## Ga2GeTe (I-42d)
PET-OMat-S (machine-learned potential) results
compression modulus: 41 GPa

## wurtzite-stannite Ag2ZnSiS4, +2% biaxial strain in the (001) plane
DFT-PBEsol results
remark: doubtful
static dielectric constant κ: 9